Calculated properties

Pb4Sr2I5Br7 [#6] by PET-OMat-S (machine-learned potential) (remark: doubtful: it includes the strain energy of another functional's geometry) -> formation energy referenced to the R-3m phases of SrPb2Br6 and SrPb2I6 7.414 meV per atom